HSE06 predicts that MnP2S6 (C2) has an ion-clamped dielectric constant of 8.61, an index of refraction (n) of 2.93, an optical anisotropy Δn of 0.919, a below-gap reflectance of 0.242 and an electronic polarisability of 32.2 Å³ per formula unit.

r²SCAN gives SrAg(SeO3)2 (C2/c) (at 600 kelvin) a median group velocity of heat-carrying phonons along the direction of lowest thermal conductivity of 1.1 km/s and a median τ_ph (heat carriers, lowest-κ direction) of 4.4 ps.

r2SCAN+rVV10 and r2SCAN predicts that Cs2CuNbSe4 (Fddd) has a Fröhlich coupling constant α for electrons of 4.36, a conduction-band polaron binding energy of 60 meV and an effective LO phonon energy ħω_LO of 13 meV.

r²SCAN gives dolomite (CaMg(CO3)2) a Fröhlich binding energy for holes of 722 meV and an electron Fröhlich polaron binding energy of 326 meV.